First-principles data

At the hybrid DFT (HSE06) level, Na₂AgCu₃O₆ (C2/m, No. 12) shows a calculated bandgap energy of 1.02 eV.

According to r2SCAN+rVV10, MgTiBr4 (R-3m) has a calculated bandgap energy of 0.83 eV.

At the hybrid DFT (HSE06) level, Bi₂InGaO₆ (Cm, No. 8) shows a calculated bandgap energy of 3.16 eV.

According to DFT (r2SCAN), SmGa₂ (P6/mmm, No. 191) (remark: 4f levels left out) has a calculated bandgap energy of 0.00 eV.

According to r2SCAN+rVV10, RbMn₂AlO₆ (Cmcm, No. 63) has a calculated bandgap energy of 2.81 eV.

At the r2SCAN+rVV10 level, NaLaS2 (R-3m) shows a calculated bandgap energy of 2.78 eV.

According to DFT (r2SCAN), Ra₃Dy₄O₉ (R32, No. 155) (remark: 4f levels left out) has a calculated bandgap energy of 3.50 eV.

According to hybrid DFT (HSE06), LiSrAs (Pnma, No. 62) has a calculated bandgap energy of 1.72 eV.

At the r2SCAN+rVV10 level, Ac₅SbSe₄ (I4/mmm, No. 139) shows a calculated bandgap energy of 0.00 eV.

At the DFT (r2SCAN) level, Na₂MnF₄ (P1, No. 1) shows a calculated bandgap energy of 3.17 eV.

At the hybrid DFT (HSE06) level, KNOF2 (Pnma) shows a calculated bandgap energy of 5.11 eV.

According to r2SCAN+U, Ca3MnSbF5 (P4/nmm) has a calculated bandgap energy of 0.68 eV.